At the r2SCAN level, CuAlSnSe4 (I-4) (-1% biaxial strain in the (001) plane) shows a mean atomic volume of 24.9 Å³ per atom.
According to LAK, tetragonal ordered W$_{0.5}$Mo$_{0.5}$Rh (I4/mmm) has a density of electronic states g(E) within roughly 0.2 eV on either side of the Fermi level of 0.477 states/eV per atom and a Fermi velocity averaged over the Fermi surface of 7.084 10⁵ m/s.
At the rigid-ion Morse (force field) level, orthorhombic Sc$_2$TiO$_5$ (Cmc2$_1$) shows a mean atomic volume of 12.5 Å³ per atom.
At the r2SCAN level, rhombohedral PbSnSSe (R3m) ((0001) biaxial strain, ε$_∥$ = -3%, ε$_⊥$ = 0) (remark: doubtful) shows an average distance from each atom to its closest neighbor of 2.901 Å, a smallest first-neighbour distance of sulfur of 2.858 Å and a longest S bond length in the first coordination shell of 2.943 Å.